Computed values

InO4Ru in #14, vacancy-mediated indium self-diffusion, ion charge: 3, path: the easiest that leads in all three directions
functional: r2SCAN on a learned potential's paths
migration barrier in all three directions: 4.01 eV

Ag2CdS2Se2Si in #5, vacancy-mediated silver self-diffusion, ion charge: 1, path: the easiest that leads in all three directions
functional: r2SCAN on a learned potential's paths
migration barrier in all three directions: 1.06 eV

triclinic CaO5Si2, vacancy-mediated calcium self-diffusion, ion charge: 2, path: the easiest that leads in all three directions
functional: r2SCAN on a learned potential's paths
migration barrier in all three directions: 5.07 eV

6H-ZnS in P63mc, Zn migration by the vacancy mechanism, charge: 2, path: the easiest that leads in all three directions
functional: r2SCAN on a learned potential's paths
migration barrier in all three directions: 1.25 eV

delafossite AgAlO2 in #166, Ag_i diffusion, ion charge: 1, path: the easiest that leads in all three directions
functional: r2SCAN on a learned potential's paths
migration barrier in all three directions: 5.45 eV

BaO12Sc2Se4 in #2, vacancy-mediated barium self-diffusion, ion charge: 2, path: the easiest that leads in all three directions
functional: r2SCAN on a learned potential's paths
migration barrier in all three directions: 5.62 eV

K2P2S6 in #71, vacancy-mediated potassium self-diffusion, ion charge: 1, path: the easiest that leads in all three directions
functional: r2SCAN+rVV10 on a learned potential's paths
migration barrier in all three directions: 1.27 eV

Rh2Zn5 in #166, vacancy-mediated zinc self-diffusion, path: the easiest that leads in all three directions
functional: r2SCAN on a learned potential's paths
migration barrier in all three directions: 0.74 eV

BaCuScTe2Se in Cmcm, Cu migration by the interstitial mechanism, charge: 1, path: the easiest that leads in all three directions
functional: r2SCAN+rVV10 on a learned potential's paths
migration barrier in all three directions: 1.21 eV

CMgN2 in #166, vacancy-mediated magnesium self-diffusion, ion charge: 2, path: the easiest that leads in all three directions
functional: r2SCAN on a learned potential's paths
migration barrier in all three directions: 3.77 eV

CaSiZn in #194, Ca_i diffusion, path: the easiest that leads in all three directions
functional: r2SCAN on a learned potential's paths
migration barrier in all three directions: 2.25 eV

cubic SrTiO3 in Pm-3m, Sr migration by the interstitial mechanism, charge: 2, path: the easiest that leads in all three directions
functional: r2SCAN on a learned potential's paths
migration barrier in all three directions: 1.75 eV

ordered Mg0.25Cd0.75Te in #215, Te_i diffusion, path: the easiest that leads in all three directions
functional: r2SCAN+rVV10 on a learned potential's paths
migration barrier in all three directions: 0.36 eV

post-perovskite CaIrO3, Ca_i diffusion, path: the easiest that leads in all three directions
functional: r2SCAN on a learned potential's paths
migration barrier in all three directions: 2.06 eV

BaNb2O6 in C2221, O migration by the vacancy mechanism, charge: -2, path: the easiest that leads in all three directions
functional: r2SCAN on a learned potential's paths
migration barrier in all three directions: 1.88 eV

pabstite (BaO9Si3Sn), vacancy-mediated barium self-diffusion, ion charge: 2, path: the easiest that leads in all three directions
functional: r2SCAN on a learned potential's paths
migration barrier in all three directions: 3.23 eV

Ba3Ge5 in #63, vacancy-mediated germanium self-diffusion, path: the easiest that leads in all three directions
functional: r2SCAN on a learned potential's paths
migration barrier in all three directions: 2.02 eV

Sc2Te3 in Fddd, Sc migration by the interstitial mechanism, charge: 3, path: the easiest that leads in all three directions
functional: r2SCAN+rVV10 on a learned potential's paths
migration barrier in all three directions: 1.95 eV

foordite Nb2O6Sn, vacancy-mediated oxygen self-diffusion, ion charge: -2, path: the easiest that leads in all three directions
functional: r2SCAN on a learned potential's paths
migration barrier in all three directions: 1.78 eV

MgS3Sr2 in #62, Mg_i diffusion, ion charge: 2, path: the easiest that leads in all three directions
functional: r2SCAN on a learned potential's paths
migration barrier in all three directions: 1.22 eV

epsilon1-Cu3Ge in #59, Cu_i diffusion, path: the easiest that leads in all three directions
functional: r2SCAN on a learned potential's paths
migration barrier in all three directions: 0.21 eV

rutile F2Mg, F_i diffusion, ion charge: -1, path: the easiest that leads in all three directions
functional: r2SCAN on a learned potential's paths
migration barrier in all three directions: 0.01 eV

Ba3O9SrTa2 in #194, vacancy-mediated barium self-diffusion, ion charge: 2, path: the easiest that leads in all three directions
functional: r2SCAN on a learned potential's paths
migration barrier in all three directions: 2.52 eV

Na14Mn2O9 in P-3, Na migration by the interstitial mechanism, charge: 1, path: the easiest that leads in all three directions
functional: r2SCAN+U on a learned potential's paths
migration barrier in all three directions: 0.80 eV

AlBa2InO5 in #194, vacancy-mediated oxygen self-diffusion, ion charge: -2, path: the easiest that leads in all three directions
functional: r2SCAN on a learned potential's paths
migration barrier in all three directions: 3.33 eV

wurtzite GaN, vacancy-mediated nitrogen self-diffusion, ion charge: -3, path: the easiest that leads in all three directions
functional: r2SCAN on a learned potential's paths
migration barrier in all three directions: 2.85 eV

RhYZn in #63, Rh_i diffusion, path: the easiest that leads in all three directions
functional: r2SCAN on a learned potential's paths
migration barrier in all three directions: 1.70 eV

ordered Cd0.75Zn0.25Te in #215, Te_i diffusion, path: the easiest that leads in all three directions
functional: r2SCAN+rVV10 on a learned potential's paths
migration barrier in all three directions: 0.34 eV

ordered Hf0.5Zr0.5O2 in #115, vacancy-mediated oxygen self-diffusion, ion charge: -2, path: the easiest that leads in all three directions
functional: r2SCAN on a learned potential's paths
migration barrier in all three directions: 0.80 eV

ordered ZnTe0.5Se0.5 in #115, Zn_i diffusion, ion charge: 2, path: the easiest that leads in all three directions
functional: r2SCAN+rVV10 on a learned potential's paths
migration barrier in all three directions: 0.66 eV

kusachiite (Bi2CuO4), vacancy-mediated copper self-diffusion, ion charge: 2, path: the easiest that leads in all three directions
functional: r2SCAN on a learned potential's paths
migration barrier in all three directions: 3.34 eV

GaAlN2 in Pmc21, N migration by the vacancy mechanism, charge: -3, path: the easiest that leads in all three directions
functional: r2SCAN on a learned potential's paths
migration barrier in all three directions: 3.06 eV